crystal  space group  method  remark  result  lab value
AuScS2 (gold scandium sulfide)  R-3m  PET-OMAD-S (machine-learned potential)  -  C44 6.34 GPa; Poisson's ratio νH in the Hill approximation 0.384  -
TaAg2In intermetallic  F-43m  GGA-PBEsol  -  C44 59.77 GPa; direction-averaged ωp 3.509 eV; ρ0λ averaged over transport directions 16.75 10⁻¹⁶ Ω m²; Poisson's ratio νH in the Hill approximation 0.393  -
Zr2GaN (zirconium gallium nitride)  P63/mmc  PET-OMAD-S (machine-learned potential)  -  C44 96.18 GPa; Poisson's ratio νH in the Hill approximation 0.256; vL (polycrystal) 5.941 km/s; vt (polycrystal) 3.403 km/s; Debye temperature from elastic constants 449.1 K  -
KIBr2  P63/mmc  rev-vdW-DF2  -  C44 -0.85 GPa  -
TlAgTe (thallium silver telluride)  P-6m2  PET-MAD-S 1.6 (machine-learned potential)  -  C44 9.39 GPa; Poisson's ratio νH in the Hill approximation 0.334; vL (polycrystal) 2.354 km/s; vt (polycrystal) 1.177 km/s; Debye temperature from elastic constants 124.8 K  -
wurtzite BP  -  GGA-PBEsol  -  C44 133.6 GPa; Poisson's ratio νH in the Hill approximation 0.135; vL (polycrystal) 11.37 km/s; vt (polycrystal) 7.380 km/s; Debye temperature from elastic constants 1066 K  BP (F-43m): Poisson's ratio = 0.19, Debye temperature = 985 K
Zr4Ga2CN  P-3m1  GGA-PBEsol  -  C44 104.3 GPa; Poisson's ratio νH in the Hill approximation 0.231; vL (polycrystal) 6.328 km/s; vt (polycrystal) 3.744 km/s; Debye temperature from elastic constants 488.2 K  -
CuAg2In intermetallic  I4/mmm  MACE-MPA-0 (machine-learned potential)  -  C44 27.96 GPa; Poisson's ratio νH in the Hill approximation 0.421  -
Ca2Pt3Rh intermetallic  R-3m  PET-OMAD-S (machine-learned potential)  -  C44 60.39 GPa; Poisson's ratio νH in the Hill approximation 0.290; vL (polycrystal) 4.434 km/s; vt (polycrystal) 2.411 km/s; Debye temperature from elastic constants 305.7 K  -
RaTe3  P-421m  PET-MAD-S 1.6 (machine-learned potential)  doubtful: it relaxed to a cell whose proportions differ from the given one's by over 8%  C44 18.06 GPa; Poisson's ratio νH in the Hill approximation 0.258; vL (polycrystal) 2.640 km/s; vt (polycrystal) 1.508 km/s; Debye temperature from elastic constants 147.3 K  -
TiCu2Si (titanium copper silicide)  F-43m  GGA-PBEsol  -  C44 37.71 GPa; direction-averaged ωp 3.814 eV; ρ0λ averaged over transport directions 13.72 10⁻¹⁶ Ω m²; Poisson's ratio νH in the Hill approximation 0.405; vL (polycrystal) 5.443 km/s; vt (polycrystal) 2.171 km/s  -
SrAg6F8  R-3  PET-MAD-S 1.6 (machine-learned potential)  -  C44 26.57 GPa; Poisson's ratio νH in the Hill approximation 0.418; vL (polycrystal) 3.491 km/s; vt (polycrystal) 1.307 km/s; Debye temperature from elastic constants 176.8 K  -
LaPdSn intermetallic  P-6m2  MACE-MPA-0 (machine-learned potential)  -  C44 32.87 GPa; Poisson's ratio νH in the Hill approximation 0.331; vL (polycrystal) 3.560 km/s; vt (polycrystal) 1.791 km/s; Debye temperature from elastic constants 203.3 K  -
BeGeP2  I-42d  GGA-PBEsol  -  C44 79.38 GPa; maximum phonon frequency at Γ (simulation cell) 616.8 cm-1; Poisson's ratio νH in the Hill approximation 0.206; vL (polycrystal) 7.159 km/s; vt (polycrystal) 4.358 km/s; Debye temperature from elastic constants 554.6 K  -
Li5PTe  P4/mmm  MACE-MPA-0 (machine-learned potential)  -  C44 42.75 GPa; Poisson's ratio νH in the Hill approximation 0.224; vL (polycrystal) 5.362 km/s; vt (polycrystal) 3.199 km/s; Debye temperature from elastic constants 407.3 K  -
RbMg2BO3Br2  R32  SevenNet-l3i5 (machine-learned potential)  -  C44 4.98 GPa; Poisson's ratio νH in the Hill approximation 0.286; vL (polycrystal) 3.659 km/s; vt (polycrystal) 2.003 km/s; Debye temperature from elastic constants 226.6 K  -